Relaxed structures from a DFT study of ZnEt2 adsorbed on hydroxylated rutile SnO2(110), with 4.7 terminal OH and 4.7 bridging OH per nm²

They can include metastable forms and reference structures, such as a clean host or a free molecule. Learned potentials proposed many of the starting structures, and made any amorphous part.

A slab (C4H34O108Sn48Zn), relaxed in r2SCAN+rVV10 with the first 90 atoms held:
195
Lattice="11.7086 0 0 4.0184 10.9974 0 0 0 39" pbc="T T F"
H 0.828 0.143 5.003
H 3.453 1.976 5.006
H 6.062 3.806 5
H 8.692 5.643 5.003
H 11.317 7.475 5.007
H 13.927 9.304 5.001
O 2.922 1.295 5.444
O 5.537 3.125 5.444
O 8.164 4.962 5.444
O 10.786 6.794 5.445
O 13.402 8.622 5.445
O 4.319 10.459 5.444
H 6.565 1.755 5.693
H 9.187 3.588 5.692
H 11.807 5.422 5.694
H 2.718 7.256 5.695
H 5.341 9.089 5.694
H 7.963 10.921 5.693
O 7.095 1.01 6.107
O 9.716 2.843 6.107
O 12.337 4.676 6.109
O 3.249 6.51 6.108
O 5.871 8.343 6.108
O 8.492 10.176 6.108
O 9.669 0.12 7.24
O 12.29 1.953 7.241
O 3.202 3.786 7.242
O 5.824 5.619 7.24
O 8.445 7.452 7.241
O 11.066 9.284 7.242
Sn 2.659 1.777 7.392
Sn 5.279 3.61 7.392
Sn 7.901 5.443 7.391
Sn 10.522 7.275 7.392
Sn 13.143 9.109 7.392
Sn 4.056 10.942 7.392
Sn 8.5 1.793 7.465
Sn 11.122 3.626 7.466
Sn 2.034 5.459 7.466
Sn 4.655 7.292 7.465
Sn 7.277 9.125 7.465
Sn 9.898 10.958 7.466
O 4.719 1.633 7.638
O 7.339 3.466 7.635
O 9.961 5.299 7.638
O 12.582 7.132 7.638
O 3.494 8.965 7.635
O 6.116 10.798 7.637
O 7.262 0.776 8.745
O 9.883 2.609 8.745
O 12.504 4.442 8.746
O 3.417 6.274 8.745
O 6.038 8.107 8.745
O 8.659 9.94 8.746
O 11.658 0.071 9.449
O 2.571 1.904 9.449
O 5.192 3.738 9.449
O 7.813 5.571 9.449
O 10.434 7.403 9.45
O 13.056 9.236 9.45
Sn 1.314 0.911 10.747
O 5.114 1.058 10.712
Sn 3.936 2.744 10.747
O 7.735 2.891 10.712
Sn 6.556 4.577 10.747
O 10.356 4.724 10.713
Sn 9.178 6.41 10.747
O 12.977 6.557 10.713
Sn 11.799 8.243 10.747
O 3.89 8.39 10.713
Sn 14.42 10.076 10.748
O 6.511 10.223 10.714
Sn 7.173 0.904 10.802
Sn 9.794 2.737 10.802
Sn 12.415 4.57 10.802
Sn 3.328 6.403 10.802
Sn 5.949 8.236 10.802
Sn 8.57 10.069 10.803
O 9.226 0.759 10.857
O 11.847 2.592 10.857
O 2.76 4.425 10.857
O 5.381 6.258 10.858
O 8.002 8.091 10.858
O 10.623 9.924 10.857
O 2.657 1.782 12.054
O 5.278 3.615 12.054
O 7.899 5.448 12.054
O 10.52 7.28 12.055
O 13.141 9.114 12.055
O 4.054 10.947 12.054
O 7.119 0.974 12.851
O 9.747 2.812 12.851
O 12.368 4.642 12.856
O 3.281 6.473 12.857
O 5.901 8.304 12.857
O 8.519 10.137 12.855
Sn 11.696 0.017 14.096
O 9.641 0.165 14.062
Sn 8.466 1.846 14.136
Sn 2.608 1.851 14.098
O 12.262 2 14.065
Sn 5.228 3.683 14.097
O 3.175 3.83 14.066
Sn 7.851 5.517 14.096
O 5.797 5.662 14.072
Sn 10.473 7.35 14.098
O 8.42 7.495 14.072
Sn 13.093 9.182 14.099
O 11.039 9.33 14.066
Sn 5.841 0.011 14.152
O 4.667 1.698 14.207
O 7.287 3.53 14.211
Sn 11.09 3.681 14.154
O 9.911 5.364 14.207
Sn 13.709 5.512 14.155
O 12.531 7.197 14.212
Sn 4.621 7.344 14.162
O 3.442 9.029 14.207
Sn 7.241 9.177 14.16
O 6.064 10.864 14.208
O 7.209 0.865 15.455
O 9.816 2.693 15.455
O 12.449 4.527 15.474
O 3.358 6.343 15.472
O 5.986 8.187 15.469
O 8.608 10.023 15.469
O 11.609 0.143 16.163
O 2.523 1.982 16.171
O 5.143 3.799 16.175
O 7.776 5.625 16.169
O 10.396 7.465 16.173
O 13.004 9.305 16.172
O 5.077 1.129 17.316
O 10.301 4.785 17.319
O 3.833 8.448 17.275
O 6.472 10.289 17.298
Sn 1.284 0.954 17.44
Sn 3.897 2.792 17.446
O 7.692 2.951 17.374
Sn 6.52 4.63 17.434
Sn 9.141 6.465 17.439
O 12.933 6.612 17.356
Sn 11.769 8.288 17.447
Sn 14.394 10.121 17.436
Sn 7.131 0.96 17.489
Sn 9.753 2.794 17.49
Sn 12.361 4.63 17.522
Sn 3.288 6.473 17.519
Sn 5.899 8.31 17.52
Sn 8.526 10.139 17.521
O 9.199 0.797 17.68
O 11.817 2.621 17.66
O 2.727 4.466 17.744
O 5.363 6.297 17.659
O 7.978 8.134 17.684
O 10.603 9.961 17.68
O 2.686 1.746 18.818
O 5.289 3.607 18.826
O 7.905 5.434 18.818
O 10.535 7.252 18.822
O 13.164 9.091 18.816
O 4.086 10.905 18.806
H 3.216 1.003 19.229
H 4.621 10.155 19.214
H 5.804 2.882 19.255
H 8.406 4.707 19.255
H 11.03 6.517 19.264
H 13.672 8.38 19.28
O 6.867 1.367 19.495
O 9.476 3.164 19.508
O 11.9 4.913 19.494
O 3.154 6.984 19.488
O 5.613 8.779 19.469
O 8.312 10.634 19.482
H 10.303 3.553 19.847
H 5.001 8.124 19.841
H 6.266 0.702 19.872
H 7.819 9.946 19.951
H 12.664 4.849 20.076
H 3.085 6.228 20.078
H 9.909 0.078 20.648
Zn 8.381 1.994 20.848
H 11.662 9.995 21.01
H 7.1 4.152 21.379
C 9.286 0.332 21.516
H 5.413 2.323 21.833
C 12.311 10.239 21.857
C 7.347 3.301 22.019
H 12.809 9.302 22.14
H 9.934 0.584 22.358
C 6.12 2.639 22.605
H 11.673 10.518 22.7
H 8.058 3.624 22.782
H 6.372 1.758 23.199
H 5.576 3.324 23.271

A slab (C4H34O108Sn48Zn), relaxed in r2SCAN+rVV10 with the first 90 atoms held:
195
Lattice="11.7086 0 0 4.0184 10.9974 0 0 0 39" pbc="T T F"
H 0.828 0.143 5.003
H 3.453 1.976 5.006
H 6.062 3.806 5
H 8.692 5.643 5.003
H 11.317 7.475 5.007
H 13.927 9.304 5.001
O 2.922 1.295 5.444
O 5.537 3.125 5.444
O 8.164 4.962 5.444
O 10.786 6.794 5.445
O 13.402 8.622 5.445
O 4.319 10.459 5.444
H 6.565 1.755 5.693
H 9.187 3.588 5.692
H 11.807 5.422 5.694
H 2.718 7.256 5.695
H 5.341 9.089 5.694
H 7.963 10.921 5.693
O 7.095 1.01 6.107
O 9.716 2.843 6.107
O 12.337 4.676 6.109
O 3.249 6.51 6.108
O 5.871 8.343 6.108
O 8.492 10.176 6.108
O 9.669 0.12 7.24
O 12.29 1.953 7.241
O 3.202 3.786 7.242
O 5.824 5.619 7.24
O 8.445 7.452 7.241
O 11.066 9.284 7.242
Sn 2.659 1.777 7.392
Sn 5.279 3.61 7.392
Sn 7.901 5.443 7.391
Sn 10.522 7.275 7.392
Sn 13.143 9.109 7.392
Sn 4.056 10.942 7.392
Sn 8.5 1.793 7.465
Sn 11.122 3.626 7.466
Sn 2.034 5.459 7.466
Sn 4.655 7.292 7.465
Sn 7.277 9.125 7.465
Sn 9.898 10.958 7.466
O 4.719 1.633 7.638
O 7.339 3.466 7.635
O 9.961 5.299 7.638
O 12.582 7.132 7.638
O 3.494 8.965 7.635
O 6.116 10.798 7.637
O 7.262 0.776 8.745
O 9.883 2.609 8.745
O 12.504 4.442 8.746
O 3.417 6.274 8.745
O 6.038 8.107 8.745
O 8.659 9.94 8.746
O 11.658 0.071 9.449
O 2.571 1.904 9.449
O 5.192 3.738 9.449
O 7.813 5.571 9.449
O 10.434 7.403 9.45
O 13.056 9.236 9.45
Sn 1.314 0.911 10.747
O 5.114 1.058 10.712
Sn 3.936 2.744 10.747
O 7.735 2.891 10.712
Sn 6.556 4.577 10.747
O 10.356 4.724 10.713
Sn 9.178 6.41 10.747
O 12.977 6.557 10.713
Sn 11.799 8.243 10.747
O 3.89 8.39 10.713
Sn 14.42 10.076 10.748
O 6.511 10.223 10.714
Sn 7.173 0.904 10.802
Sn 9.794 2.737 10.802
Sn 12.415 4.57 10.802
Sn 3.328 6.403 10.802
Sn 5.949 8.236 10.802
Sn 8.57 10.069 10.803
O 9.226 0.759 10.857
O 11.847 2.592 10.857
O 2.76 4.425 10.857
O 5.381 6.258 10.858
O 8.002 8.091 10.858
O 10.623 9.924 10.857
O 2.657 1.782 12.054
O 5.278 3.615 12.054
O 7.899 5.448 12.054
O 10.52 7.28 12.055
O 13.141 9.114 12.055
O 4.054 10.947 12.054
O 7.123 0.976 12.848
O 9.742 2.808 12.848
O 12.366 4.642 12.847
O 3.278 6.476 12.848
O 5.899 8.307 12.849
O 8.52 10.139 12.849
O 9.641 0.164 14.045
O 12.261 1.997 14.044
O 3.177 3.832 14.045
O 5.796 5.662 14.043
O 8.417 7.497 14.046
O 11.041 9.329 14.047
Sn 11.694 0.019 14.1
Sn 2.607 1.853 14.098
Sn 5.229 3.685 14.101
Sn 7.849 5.519 14.098
Sn 10.471 7.351 14.098
Sn 13.093 9.184 14.103
Sn 5.845 0.013 14.155
O 4.667 1.699 14.19
Sn 8.465 1.845 14.157
O 7.288 3.531 14.19
Sn 11.085 3.678 14.151
O 9.908 5.365 14.188
Sn 13.71 5.513 14.155
O 12.531 7.198 14.191
Sn 4.621 7.344 14.155
O 3.442 9.03 14.195
Sn 7.24 9.178 14.16
O 6.062 10.863 14.187
O 12.449 4.519 15.445
O 7.212 0.848 15.453
O 9.832 2.682 15.454
O 3.367 6.354 15.457
O 5.979 8.182 15.457
O 8.611 10.014 15.453
O 2.518 1.976 16.149
O 11.604 0.14 16.158
O 5.144 3.813 16.16
O 7.76 5.646 16.151
O 10.386 7.477 16.152
O 13.01 9.31 16.165
O 6.458 10.285 17.24
O 5.065 1.122 17.261
O 7.683 2.951 17.262
O 10.309 4.785 17.261
O 12.929 6.624 17.264
O 3.836 8.443 17.317
Sn 1.282 0.959 17.431
Sn 3.902 2.788 17.432
Sn 6.529 4.627 17.435
Sn 9.147 6.459 17.429
Sn 11.763 8.292 17.434
Sn 14.389 10.126 17.446
Sn 7.122 0.977 17.512
Sn 9.744 2.809 17.513
Sn 12.363 4.642 17.497
Sn 3.28 6.463 17.517
Sn 5.901 8.312 17.517
Sn 8.517 10.142 17.51
O 2.728 4.453 17.628
O 9.198 0.799 17.669
O 11.823 2.636 17.664
O 5.358 6.302 17.68
O 7.977 8.13 17.652
O 10.598 9.967 17.663
O 2.688 1.732 18.778
O 5.305 3.588 18.805
O 7.949 5.398 18.776
O 10.544 7.25 18.789
O 13.167 9.075 18.807
O 4.082 10.916 18.796
H 3.218 0.993 19.207
H 5.838 2.836 19.213
H 8.477 4.655 19.204
H 11.073 6.504 19.206
H 13.68 8.349 19.247
H 4.614 10.178 19.222
O 12.127 5.185 19.437
O 6.849 1.475 19.457
O 9.478 3.294 19.457
O 2.983 6.764 19.504
O 5.699 8.879 19.45
O 8.25 10.625 19.453
H 13.959 6.176 19.766
H 6.326 0.796 19.908
H 8.947 2.618 19.902
H 7.68 9.961 19.872
H 11.718 4.489 19.967
H 5.418 8.16 20.032
H 6.439 6.513 20.341
H 2.421 3.775 20.35
Zn 4.365 5.226 21.077
H 4.235 2.17 21.17
C 2.935 3.93 21.301
C 6.051 6.164 21.302
H 7.249 4.332 21.352
C 3.463 2.589 21.825
H 2.675 1.832 21.906
C 7.106 5.246 21.937
H 5.918 7.054 21.932
H 2.179 4.328 21.99
H 8.086 5.728 22.021
H 3.917 2.688 22.814
H 6.814 4.928 22.941

A slab (C4H34O108Sn48Zn), relaxed in r2SCAN+rVV10 with the first 90 atoms held:
195
Lattice="11.7086 0 0 4.0184 10.9974 0 0 0 39" pbc="T T F"
H 0.828 0.143 5.003
H 3.453 1.976 5.006
H 6.062 3.806 5
H 8.692 5.643 5.003
H 11.317 7.475 5.007
H 13.927 9.304 5.001
O 2.922 1.295 5.444
O 5.537 3.125 5.444
O 8.164 4.962 5.444
O 10.786 6.794 5.445
O 13.402 8.622 5.445
O 4.319 10.459 5.444
H 6.565 1.755 5.693
H 9.187 3.588 5.692
H 11.807 5.422 5.694
H 2.718 7.256 5.695
H 5.341 9.089 5.694
H 7.963 10.921 5.693
O 7.095 1.01 6.107
O 9.716 2.843 6.107
O 12.337 4.676 6.109
O 3.249 6.51 6.108
O 5.871 8.343 6.108
O 8.492 10.176 6.108
O 9.669 0.12 7.24
O 12.29 1.953 7.241
O 3.202 3.786 7.242
O 5.824 5.619 7.24
O 8.445 7.452 7.241
O 11.066 9.284 7.242
Sn 2.659 1.777 7.392
Sn 5.279 3.61 7.392
Sn 7.901 5.443 7.391
Sn 10.522 7.275 7.392
Sn 13.143 9.109 7.392
Sn 4.056 10.942 7.392
Sn 8.5 1.793 7.465
Sn 11.122 3.626 7.466
Sn 2.034 5.459 7.466
Sn 4.655 7.292 7.465
Sn 7.277 9.125 7.465
Sn 9.898 10.958 7.466
O 4.719 1.633 7.638
O 7.339 3.466 7.635
O 9.961 5.299 7.638
O 12.582 7.132 7.638
O 3.494 8.965 7.635
O 6.116 10.798 7.637
O 7.262 0.776 8.745
O 9.883 2.609 8.745
O 12.504 4.442 8.746
O 3.417 6.274 8.745
O 6.038 8.107 8.745
O 8.659 9.94 8.746
O 11.658 0.071 9.449
O 2.571 1.904 9.449
O 5.192 3.738 9.449
O 7.813 5.571 9.449
O 10.434 7.403 9.45
O 13.056 9.236 9.45
Sn 1.314 0.911 10.747
O 5.114 1.058 10.712
Sn 3.936 2.744 10.747
O 7.735 2.891 10.712
Sn 6.556 4.577 10.747
O 10.356 4.724 10.713
Sn 9.178 6.41 10.747
O 12.977 6.557 10.713
Sn 11.799 8.243 10.747
O 3.89 8.39 10.713
Sn 14.42 10.076 10.748
O 6.511 10.223 10.714
Sn 7.173 0.904 10.802
Sn 9.794 2.737 10.802
Sn 12.415 4.57 10.802
Sn 3.328 6.403 10.802
Sn 5.949 8.236 10.802
Sn 8.57 10.069 10.803
O 9.226 0.759 10.857
O 11.847 2.592 10.857
O 2.76 4.425 10.857
O 5.381 6.258 10.858
O 8.002 8.091 10.858
O 10.623 9.924 10.857
O 2.657 1.782 12.054
O 5.278 3.615 12.054
O 7.899 5.448 12.054
O 10.52 7.28 12.055
O 13.141 9.114 12.055
O 4.054 10.947 12.054
O 7.119 0.973 12.851
O 9.748 2.811 12.851
O 12.368 4.641 12.856
O 3.281 6.473 12.857
O 5.901 8.303 12.858
O 8.52 10.136 12.856
Sn 11.697 0.016 14.096
O 9.641 0.164 14.062
Sn 8.466 1.844 14.136
Sn 2.609 1.85 14.098
O 12.263 1.999 14.067
Sn 5.229 3.682 14.098
O 3.177 3.829 14.066
Sn 7.852 5.516 14.096
O 5.797 5.66 14.074
Sn 10.474 7.349 14.099
O 8.421 7.495 14.074
Sn 13.094 9.181 14.099
O 11.04 9.329 14.066
Sn 5.842 0.01 14.152
O 4.668 1.697 14.209
O 7.287 3.529 14.211
Sn 11.091 3.681 14.153
O 9.912 5.363 14.206
Sn 13.71 5.511 14.155
O 12.531 7.196 14.213
Sn 4.622 7.343 14.163
O 3.442 9.028 14.206
Sn 7.242 9.177 14.161
O 6.065 10.864 14.208
O 7.209 0.864 15.456
O 9.816 2.693 15.453
O 12.452 4.523 15.473
O 3.358 6.342 15.472
O 5.987 8.185 15.47
O 8.608 10.025 15.471
O 11.611 0.14 16.161
O 2.527 1.979 16.173
O 5.143 3.797 16.178
O 7.777 5.622 16.168
O 10.397 7.465 16.174
O 13.006 9.302 16.173
O 5.084 1.128 17.333
O 10.306 4.787 17.311
O 3.836 8.446 17.274
O 6.473 10.286 17.297
Sn 1.285 0.951 17.438
O 7.689 2.947 17.375
Sn 6.521 4.63 17.435
Sn 9.142 6.464 17.438
O 12.932 6.608 17.359
Sn 11.771 8.286 17.449
Sn 14.396 10.119 17.436
Sn 7.138 0.955 17.491
Sn 3.899 2.789 17.45
Sn 9.752 2.797 17.486
Sn 12.363 4.626 17.522
Sn 3.288 6.472 17.52
Sn 5.901 8.309 17.52
Sn 8.527 10.137 17.523
O 9.205 0.798 17.679
O 11.817 2.616 17.662
O 2.73 4.464 17.748
O 5.362 6.295 17.661
O 7.979 8.132 17.683
O 10.604 9.958 17.679
O 2.683 1.744 18.821
O 5.291 3.607 18.831
O 7.907 5.432 18.816
O 10.534 7.25 18.823
O 13.166 9.088 18.819
O 4.088 10.9 18.802
H 3.213 1 19.231
H 8.413 4.7 19.244
H 4.622 10.151 19.213
H 5.804 2.889 19.268
H 11.028 6.523 19.275
H 13.684 8.37 19.267
O 6.91 1.338 19.512
O 9.463 3.197 19.493
O 11.906 4.892 19.498
O 3.149 7 19.484
O 5.616 8.777 19.47
O 8.305 10.627 19.485
H 10.293 3.581 19.832
H 5.01 8.119 19.846
H 6.304 0.676 19.887
H 7.802 9.94 19.945
H 12.651 4.737 20.087
H 2.983 6.256 20.071
H 13.723 10.885 20.659
Zn 8.409 1.978 20.839
H 11.47 1.678 20.942
C 9.684 0.579 21.511
H 7.096 4.088 21.465
C 11.044 1.171 21.814
H 5.43 2.228 21.855
H 11.772 0.401 22.104
C 7.357 3.215 22.07
H 9.245 0.074 22.374
H 11.001 1.888 22.638
C 6.142 2.511 22.634
H 8.069 3.514 22.841
H 6.41 1.603 23.18
H 5.6 3.155 23.34

A slab (C4H34O108Sn48Zn), relaxed in r2SCAN+rVV10 with the first 90 atoms held:
195
Lattice="11.7086 0 0 4.0184 10.9974 0 0 0 39" pbc="T T F"
H 0.828 0.143 5.003
H 3.453 1.976 5.006
H 6.062 3.806 5
H 8.692 5.643 5.003
H 11.317 7.475 5.007
H 13.927 9.304 5.001
O 2.922 1.295 5.444
O 5.537 3.125 5.444
O 8.164 4.962 5.444
O 10.786 6.794 5.445
O 13.402 8.622 5.445
O 4.319 10.459 5.444
H 6.565 1.755 5.693
H 9.187 3.588 5.692
H 11.807 5.422 5.694
H 2.718 7.256 5.695
H 5.341 9.089 5.694
H 7.963 10.921 5.693
O 7.095 1.01 6.107
O 9.716 2.843 6.107
O 12.337 4.676 6.109
O 3.249 6.51 6.108
O 5.871 8.343 6.108
O 8.492 10.176 6.108
O 9.669 0.12 7.24
O 12.29 1.953 7.241
O 3.202 3.786 7.242
O 5.824 5.619 7.24
O 8.445 7.452 7.241
O 11.066 9.284 7.242
Sn 2.659 1.777 7.392
Sn 5.279 3.61 7.392
Sn 7.901 5.443 7.391
Sn 10.522 7.275 7.392
Sn 13.143 9.109 7.392
Sn 4.056 10.942 7.392
Sn 8.5 1.793 7.465
Sn 11.122 3.626 7.466
Sn 2.034 5.459 7.466
Sn 4.655 7.292 7.465
Sn 7.277 9.125 7.465
Sn 9.898 10.958 7.466
O 4.719 1.633 7.638
O 7.339 3.466 7.635
O 9.961 5.299 7.638
O 12.582 7.132 7.638
O 3.494 8.965 7.635
O 6.116 10.798 7.637
O 7.262 0.776 8.745
O 9.883 2.609 8.745
O 12.504 4.442 8.746
O 3.417 6.274 8.745
O 6.038 8.107 8.745
O 8.659 9.94 8.746
O 11.658 0.071 9.449
O 2.571 1.904 9.449
O 5.192 3.738 9.449
O 7.813 5.571 9.449
O 10.434 7.403 9.45
O 13.056 9.236 9.45
Sn 1.314 0.911 10.747
O 5.114 1.058 10.712
Sn 3.936 2.744 10.747
O 7.735 2.891 10.712
Sn 6.556 4.577 10.747
O 10.356 4.724 10.713
Sn 9.178 6.41 10.747
O 12.977 6.557 10.713
Sn 11.799 8.243 10.747
O 3.89 8.39 10.713
Sn 14.42 10.076 10.748
O 6.511 10.223 10.714
Sn 7.173 0.904 10.802
Sn 9.794 2.737 10.802
Sn 12.415 4.57 10.802
Sn 3.328 6.403 10.802
Sn 5.949 8.236 10.802
Sn 8.57 10.069 10.803
O 9.226 0.759 10.857
O 11.847 2.592 10.857
O 2.76 4.425 10.857
O 5.381 6.258 10.858
O 8.002 8.091 10.858
O 10.623 9.924 10.857
O 2.657 1.782 12.054
O 5.278 3.615 12.054
O 7.899 5.448 12.054
O 10.52 7.28 12.055
O 13.141 9.114 12.055
O 4.054 10.947 12.054
O 7.121 0.975 12.848
O 9.745 2.809 12.847
O 12.366 4.643 12.849
O 3.278 6.474 12.849
O 5.898 8.307 12.849
O 8.52 10.141 12.848
O 9.64 0.164 14.044
O 12.264 1.999 14.046
O 3.174 3.83 14.043
O 5.796 5.664 14.045
O 8.42 7.497 14.046
O 11.039 9.329 14.045
Sn 11.694 0.02 14.099
Sn 2.608 1.852 14.101
Sn 5.228 3.686 14.098
Sn 7.85 5.519 14.097
Sn 10.472 7.351 14.102
Sn 13.091 9.184 14.101
Sn 5.844 0.012 14.157
O 4.666 1.698 14.19
Sn 8.464 1.846 14.151
O 7.287 3.532 14.188
Sn 11.089 3.68 14.155
O 9.91 5.365 14.19
Sn 13.709 5.511 14.155
O 12.53 7.197 14.195
Sn 4.619 7.345 14.159
O 3.442 9.03 14.188
Sn 7.242 9.178 14.154
O 6.064 10.864 14.191
O 9.83 2.684 15.445
O 7.211 0.849 15.454
O 12.455 4.52 15.458
O 3.359 6.349 15.457
O 5.989 8.182 15.452
O 8.608 10.014 15.453
O 11.606 0.144 16.152
O 2.522 1.981 16.162
O 5.137 3.814 16.151
O 7.765 5.646 16.15
O 10.388 7.478 16.163
O 13.002 9.306 16.159
O 3.837 8.453 17.244
O 5.061 1.119 17.264
O 7.686 2.952 17.255
O 10.307 4.79 17.257
O 12.926 6.612 17.312
O 6.462 10.287 17.263
Sn 1.28 0.957 17.434
Sn 3.906 2.794 17.437
Sn 6.527 4.627 17.426
Sn 9.143 6.459 17.434
Sn 11.767 8.293 17.446
Sn 14.388 10.124 17.434
Sn 7.123 0.977 17.513
Sn 9.741 2.809 17.495
Sn 12.365 4.634 17.52
Sn 3.281 6.479 17.517
Sn 5.897 8.309 17.509
Sn 8.52 10.141 17.512
O 11.815 2.623 17.638
O 9.202 0.803 17.664
O 2.736 4.47 17.68
O 5.357 6.298 17.651
O 7.977 8.135 17.663
O 10.596 9.964 17.668
O 2.683 1.752 18.809
O 5.328 3.567 18.775
O 7.923 5.416 18.787
O 10.547 7.24 18.805
O 13.17 9.082 18.797
O 4.088 10.898 18.784
H 3.216 0.999 19.214
H 5.855 2.826 19.205
H 8.453 4.668 19.201
H 11.063 6.508 19.237
H 13.7 8.344 19.223
H 4.62 10.154 19.203
O 9.494 3.352 19.431
O 6.861 1.463 19.457
O 12.059 4.968 19.497
O 3.079 7.036 19.453
O 5.625 8.789 19.454
O 8.251 10.639 19.458
H 11.353 4.359 19.78
H 6.33 0.788 19.903
H 5.055 8.123 19.867
H 7.731 9.959 19.91
H 9.074 2.66 19.96
H 2.784 6.316 20.026
H 3.769 4.617 20.34
H 11.457 1.96 20.43
Zn 1.744 3.328 21.161
H 4.653 2.442 21.323
C 3.436 4.263 21.319
C 11.906 2.183 21.401
H 0.556 1.218 21.78
C 4.533 3.362 21.904
H 5.511 3.856 21.927
H 10.454 3.708 22.013
H 3.318 5.152 21.951
C 10.843 2.745 22.354
H 9.984 2.073 22.46
H 4.302 3.055 22.927
H 11.243 2.906 23.358

A slab (C4H34O108Sn48Zn), relaxed in r2SCAN+rVV10 with the first 90 atoms held:
195
Lattice="11.7086 0 0 4.0184 10.9974 0 0 0 39" pbc="T T F"
H 0.828 0.143 5.003
H 3.453 1.976 5.006
H 6.062 3.806 5
H 8.692 5.643 5.003
H 11.317 7.475 5.007
H 13.927 9.304 5.001
O 2.922 1.295 5.444
O 5.537 3.125 5.444
O 8.164 4.962 5.444
O 10.786 6.794 5.445
O 13.402 8.622 5.445
O 4.319 10.459 5.444
H 6.565 1.755 5.693
H 9.187 3.588 5.692
H 11.807 5.422 5.694
H 2.718 7.256 5.695
H 5.341 9.089 5.694
H 7.963 10.921 5.693
O 7.095 1.01 6.107
O 9.716 2.843 6.107
O 12.337 4.676 6.109
O 3.249 6.51 6.108
O 5.871 8.343 6.108
O 8.492 10.176 6.108
O 9.669 0.12 7.24
O 12.29 1.953 7.241
O 3.202 3.786 7.242
O 5.824 5.619 7.24
O 8.445 7.452 7.241
O 11.066 9.284 7.242
Sn 2.659 1.777 7.392
Sn 5.279 3.61 7.392
Sn 7.901 5.443 7.391
Sn 10.522 7.275 7.392
Sn 13.143 9.109 7.392
Sn 4.056 10.942 7.392
Sn 8.5 1.793 7.465
Sn 11.122 3.626 7.466
Sn 2.034 5.459 7.466
Sn 4.655 7.292 7.465
Sn 7.277 9.125 7.465
Sn 9.898 10.958 7.466
O 4.719 1.633 7.638
O 7.339 3.466 7.635
O 9.961 5.299 7.638
O 12.582 7.132 7.638
O 3.494 8.965 7.635
O 6.116 10.798 7.637
O 7.262 0.776 8.745
O 9.883 2.609 8.745
O 12.504 4.442 8.746
O 3.417 6.274 8.745
O 6.038 8.107 8.745
O 8.659 9.94 8.746
O 11.658 0.071 9.449
O 2.571 1.904 9.449
O 5.192 3.738 9.449
O 7.813 5.571 9.449
O 10.434 7.403 9.45
O 13.056 9.236 9.45
Sn 1.314 0.911 10.747
O 5.114 1.058 10.712
Sn 3.936 2.744 10.747
O 7.735 2.891 10.712
Sn 6.556 4.577 10.747
O 10.356 4.724 10.713
Sn 9.178 6.41 10.747
O 12.977 6.557 10.713
Sn 11.799 8.243 10.747
O 3.89 8.39 10.713
Sn 14.42 10.076 10.748
O 6.511 10.223 10.714
Sn 7.173 0.904 10.802
Sn 9.794 2.737 10.802
Sn 12.415 4.57 10.802
Sn 3.328 6.403 10.802
Sn 5.949 8.236 10.802
Sn 8.57 10.069 10.803
O 9.226 0.759 10.857
O 11.847 2.592 10.857
O 2.76 4.425 10.857
O 5.381 6.258 10.858
O 8.002 8.091 10.858
O 10.623 9.924 10.857
O 2.657 1.782 12.054
O 5.278 3.615 12.054
O 7.899 5.448 12.054
O 10.52 7.28 12.055
O 13.141 9.114 12.055
O 4.054 10.947 12.054
O 7.125 0.966 12.854
O 9.759 2.807 12.86
O 12.373 4.632 12.864
O 3.287 6.472 12.866
O 5.899 8.3 12.867
O 8.516 10.131 12.861
Sn 5.842 0.008 14.142
Sn 11.698 0.009 14.089
O 9.641 0.163 14.097
Sn 2.618 1.849 14.088
Sn 8.47 1.845 14.123
O 12.265 1.994 14.118
Sn 5.235 3.682 14.101
O 3.182 3.83 14.104
Sn 7.855 5.51 14.104
O 5.802 5.66 14.115
Sn 10.474 7.343 14.102
O 8.42 7.49 14.116
Sn 13.091 9.176 14.093
O 11.036 9.328 14.097
O 4.678 1.696 14.22
O 7.292 3.525 14.232
Sn 11.094 3.678 14.163
O 9.911 5.357 14.238
Sn 13.712 5.512 14.156
O 12.531 7.195 14.232
Sn 4.623 7.342 14.176
O 3.439 9.026 14.234
Sn 7.239 9.172 14.163
O 6.065 10.863 14.239
O 7.208 0.888 15.474
O 9.784 2.7 15.49
O 12.432 4.551 15.493
O 3.354 6.345 15.498
O 5.987 8.194 15.501
O 8.605 10.038 15.486
O 11.605 0.12 16.186
O 2.581 1.96 16.173
O 5.191 3.764 16.216
O 7.8 5.575 16.219
O 10.401 7.442 16.208
O 12.982 9.298 16.187
O 3.836 8.447 17.307
Sn 1.308 0.955 17.39
O 5.097 1.133 17.432
O 12.931 6.603 17.427
Sn 14.382 10.088 17.418
O 6.479 10.291 17.371
Sn 7.139 0.937 17.483
Sn 3.9 2.803 17.469
Sn 9.781 2.763 17.513
Sn 6.522 4.629 17.489
Sn 12.372 4.622 17.53
O 10.286 4.758 17.477
Sn 3.294 6.466 17.541
Sn 9.142 6.463 17.472
Sn 11.77 8.273 17.475
Sn 8.532 10.124 17.517
O 11.857 2.607 17.578
Sn 5.899 8.307 17.55
O 7.709 2.921 17.654
O 5.366 6.299 17.709
O 7.976 8.136 17.747
O 10.61 9.953 17.72
O 9.194 0.762 17.824
O 2.735 4.466 17.772
O 2.647 1.761 18.847
O 5.247 3.643 18.898
O 7.873 5.494 18.898
O 10.533 7.255 18.882
O 13.182 9.081 18.862
O 4.062 10.966 18.873
H 3.16 1.03 19.27
H 11.027 6.532 19.327
H 13.707 8.346 19.282
H 4.607 10.183 19.261
H 5.717 2.941 19.383
H 8.342 4.833 19.429
O 3.156 7.018 19.518
O 5.522 8.843 19.494
O 8.38 10.631 19.525
O 10.036 2.789 19.615
O 11.976 4.783 19.553
O 6.559 1.047 19.697
H 5.744 0.443 19.751
H 10.723 3.49 19.758
H 4.897 8.183 19.843
H 8 9.914 20.049
H 12.771 4.655 20.08
H 2.982 6.277 20.106
Zn 10.669 1.119 20.343
H 12.073 10.786 20.401
C 7.493 0.664 20.74
H 8.172 1.513 20.843
H 5.105 10.268 21.624
H 14.282 10.136 21.785
H 10.106 10.535 21.921
C 10.794 0.079 21.978
C 6.767 0.384 22.032
H 6.195 1.253 22.359
C 4.546 10.787 22.406
H 1.072 0.708 22.639
H 7.493 0.135 22.808
H 10.25 0.583 22.782
H 4.583 10.155 23.299
